With r2SCAN+rVV10, we obtain for SnSO₄ (stannous sulfate) (Pnma, No. 62) a theoretical bandgap energy of 4.5 eV.